Computed values

compound & system & method & remark & Mo 3d5/2 BE (vs. E$_F$, one-point calibration to experiment) [eV] & E$_B$(Mo 3d5/2) − E$_B$(substrate Mo 3d5/2) [eV] \\
\hline
pristine Mo(110) & surface Mo atom (bonded to 10 Mo, and to F of the adsorbate; level with the adsorbate-free surface's top heavy atom; one of 4 alike) beside intact adsorbed MoF6, surface coverage 0.89 nm⁻² & PBEsol ΔSCF on r²SCAN+rVV10 geometries & its lab check passed, but had no case like this; at best metastable, as a reacted form is lower & 227.81 & -0.08 \\